When the CuV3O8(10-2) surface (P-1, #2) (top layer O, then O) is calculated with DFT-r2SCAN, the surface energy is 0.4 J/m². We ran DFT-r2SCAN on the (10-2) surface of Mo2S3 (P21/m) (ending in S (out of MoS) over Mo and S) and found that its work function is 4.4 eV. When the Si_Ga defect in GaAl2N3 (Cc, #9) (under the most favorable growth conditions for the defect) is calculated with r2SCAN with HSE06 band edges, the formation energy with Fermi level at valence band top (charge +1) is -2.64 eV and the formation energy with Fermi level at valence band top (charge 0) is 1.86 eV. When the (001) surface of Mg7NiO8 (P4/mmm) (ending in Mg2O2 over Mg2O2 and Mg2O2, from the bulk band edges) is calculated with r2SCAN+U, the ionization potential is 5.0 eV. When the (11-24) surface of NiAs-type BaO (P63/mmc) (ending in BaO over BaO) is calculated with DFT-r2SCAN, the filled surface states above valence top is 0.10 eV and the tensile surface stress averaged over directions is 0.6 N/m. We ran r2SCAN with HSE06 band edges on the v_F defect in SrCuSF (P4/nmm, #129) and found that its zero phonon line (hole capture at charge 0) is 2.03 eV, its relaxation energy (hole capture at charge 0) is 0.78 eV, its mean phonon energy (hole capture at charge 0) is 24 meV, its lower bound on the Huang Rhys factor (hole capture at charge 0) is 32.2, its classical barrier to nonradiative capture (hole capture at charge 0) is 0.51 eV and its emission peak if radiative (hole capture at charge 0) is 1.25 eV. When the v_Se defect in PdSe2 (P21/c, #14) is calculated with DD-RSH-CAM, the transition level above valence band (0/-1) is 0.73 eV and the transition level below conduction band (0/-1) is 0.35 eV. We ran r2SCAN on a learned potential's paths on Li migration by the vacancy mechanism in Li2O (Fm-3m) (charge: 1, path: the easiest) and found that its migration barrier is 0.28 eV. We ran r2SCAN+U on the beta-CoB4O7(100) surface (top layer O, then B) and found that its moment within spheres of topmost atoms (Co) is 2.59 μB. We ran r2SCAN+rVV10 on the (001) surface of BaAg2SiSe4 (I-42m) (ending in half a plane of Ag over 2 Se, from the bulk band edges) and found that its ionization potential is 4.7 eV. When BaIn2As2 (P2/m, #10) is calculated with r2SCAN+rVV10, the volume is 30 Å³ per atom. We ran DFT-HSE06 on the P_Si defect in BaRh2Si9 (C2/c, #15) (site multiplicity 4, Wyckoff letter e, coordinates 0 0.75 0.25) (remark: further charges may be stable) and found that its transition level above valence band (+1/0) is 0.34 eV and its transition level below conduction band (+1/0) is 0.00 eV.